Calculations on an unsupported (011) nanosheet comprising 12 cationic layers of orthorhombic Pca21-Hf0.5Zr0.5O2 (P ∥ c, alternating Hf/Zr planes, 3 H2O(ads) per face and 1 H⁺ moved (P+ face → P− face) per 37 Å²) with r²SCAN+rVV10 (remark: the same calculation in HSE06 missed its lab check; some molecules are loosely bound and turn easily; sensitive to the arrangement of H; the k-mesh can miss a band edge) yield a bulk-based ionization potential (IP) of the positive polar face of 6.58 eV and a bulk-referenced IP on the negative side of the polarization of 6.55 eV.
Calculations on the initial uptake of MoCl5 after the inhibitor aniline (100 Pa; a full layer wherever it stays) on bare Co(0001) versus amorphous SiO2 with 4.1 OH per nm² (precursor at 10 Pa) with transition-state theory on rev-vdW-DF2//r²SCAN+rVV10 (no better than guessing on published processes) (remark: this method missed its lab check on sticking probabilities; first steps on ideal surfaces, not a film's selectivity; one patch of a glass that a learned potential made; the slab has a lower form; this approach missed its lab check on selectivity; uptake on Co(0001) may be too high; uptake on SiO2 may be too low) yield a log10 uptake rate on Co(0001) minus log10 uptake rate on SiO2 at 250 °C of 2.0 and a log10 uptake rate on Co(0001) minus log10 uptake rate on SiO2 at 400 °C of 2.5.
With HSE06 hybrid DFT, we obtain for polar orthorhombic (Pca21) Hf0.5Zr0.5O2 with Pb on 9.38% of the cation sites and compensating vacancies on 4.69% of the O sites (fully relaxed (zero stress), one Zr15Hf14Pb3O61 SQS realization, single ferroelectric domain, Voigt axes 1 ∥ long lattice vector and 3 ∥ P counted from fluorite) (remark: not checked against measurements) an elastic constant C44 of 78 GPa, an elastic constant C55 of 56 GPa and an elastic constant C66 of 84 GPa.
Calculations on the Nb-decorated Mo(110)–bcc Ta(110) coincidence interface (solute coverage 1 atom per 0.63 nm², 9:8 coincidence cell, 19.5° rotation, Ta strained 1.1% and 1.1%) with r2SCAN meta-GGA (remark: not checked against measurements; an idealized interface, with no sites tried inside the Ta; an atom of the conductor has entered the other material) yield a ΔE_seg^s, bulk Mo substitutional site → Mo fracture surface (negative if segregation is favored) of -0.20 eV.
With r²SCAN with a full core hole, we obtain for an O atom (neighbours Ga at 1.89 Å (which has 4 O), Zn at 1.91 Å (4 O), In at 2.13 Å (5 O); 2.3 Å from the defect) at an O vacancy (charge +2; the missing O was bonded to 1 In, 1 Ga and 1 Zn; nearest metals In at 2.3 Å, Zn at 2.5 Å, Ga at 2.7 Å, In at 3.4 Å and In at 3.5 Å) in a-InGaZnO (In:Ga:Zn = 1:1:4) (spectral broadening 1 eV, measured ZnO peak used as the energy calibration standard) (remark: such values missed their lab check; a learned potential made the glass) an O K-edge onset energy (σ = 0.25 Mb) of 531.63 eV, an intensity-weighted mean energy of the O K-edge absorption (528–548 eV) of 538.62 eV, a photon energy of the 1st of 3 absorption maxima at the oxygen K edge of 534.3 eV, a hν at the 2nd of 3 O K-edge absorption maxima of 536.6 eV and an energy position of peak 3 of 3 in the O K-edge absorption spectrum of 544.6 eV.
With transition-state theory on RPBE with PBEsol's prefactor, we obtain for Rh/Rh(111), single adatom at a B-type step with alternating Rh and Mg edge atoms (remark: the same calculation in r2SCAN+rVV10 missed its lab check on barriers; the adatom is metastable, as it's lower once it enters or rearranges the surface; the added element's arrangement is assumed) a terrace site-to-site jump frequency per path at 25 °C of 2.7e+08 s⁻¹, a terrace site-to-site jump frequency per path at 100 °C of 1.6e+09 s⁻¹, a terrace site-to-site jump frequency per path at 250 °C of 1.3e+10 s⁻¹ and a terrace site-to-site jump frequency per path at 400 °C of 4e+10 s⁻¹.
With HSE06 hybrid DFT, we obtain for Pd at a substitutional site adjacent to H in an interstitial position in elemental silicon (charge 0, spin 1/2, about C1 symmetry, nucleus: Si with 1 H at 1.70 Å, 3 Si at 2.32 to 2.37 Å and 1 Pd at 2.44 Å, 4.04 Å from the atom with the most spin) (remark: the isotropic part lacks core polarization) an isotropic hyperfine constant a(²⁹Si) of -18.3 MHz and an A_dip(²⁹Si) (A∥ = A_iso + 2A_dip) of -11.1 MHz.
Calculations on an In atom (bonded to 6 O; 2.61 Å from the defect) at interstitial H (charge -1; as a hydroxyl; nearest metals In at 2.6 Å, In at 2.7 Å, In at 3.0 Å, Zn at 3.0 Å and In at 3.2 Å) in a-InGaZnO (In:Ga:Zn = 4:2:3) with HSE06 on r²SCAN geometries (remark: such values missed their lab check, which had only other elements; a learned potential made the glass; metals trap two of the electrons, and in HSE06 such forms are almost never as stable as charge +1) yield a ¹¹⁵In quadrupolar coupling constant C_Q of 171 MHz.